Computed values

ordered Sn1.5Ge0.5SiN4 (Pm, monoclinic), +1.5% biaxial strain in the (100) plane | GGA-PBE (remark: doubtful) | harmonic average of the effective mass of holes over crystal directions 2.195 mₑ
Sn3SSe5, sheet, +2% biaxial strain in its plane | r²SCAN | harmonic average of the effective mass of holes over crystal directions 0.410 mₑ | strain energy 8.741 meV atom⁻¹ | average in-plane stress (tensile positive) 1.585 N/m
KCu2VSe4 (Ama2), -1% biaxial strain in the (100) plane | GGA-PBEsol (remark: doubtful) | harmonic average of the effective mass of holes over crystal directions 0.905 mₑ
HfSiO4 (Cmmm, orthorhombic) | DFT-LDA | harmonic average of the effective mass of holes over crystal directions 1.638 mₑ
ordered Hf0.5Ti0.5O2 (P-4m2, tetragonal), on the lattice of HfSnO4 | GGA-PBE | harmonic average of the effective mass of holes over crystal directions 1.543 mₑ
YScTa2O8 (P2, monoclinic), +1.6% biaxial strain in the (001) plane | GGA-PBE (remark: doubtful) | harmonic average of the effective mass of holes over crystal directions 2.641 mₑ
HfZrTi2Se8 (Pm) | PBEsol+U (remark: doubtful) | harmonic average of the effective mass of holes over crystal directions 0.621 mₑ
monoclinic HfO2 | r2SCAN+rVV10 (remark: doubtful) | harmonic average of the effective mass of holes over crystal directions 2.690 mₑ